First-principles data

| formula | symmetry | system | functional | WF [eV] |
|---|---|---|---|---|
| SrRh2As2 | I4/mmm | (100) surface, 8.1 Å film | PBEsol | 3.97 |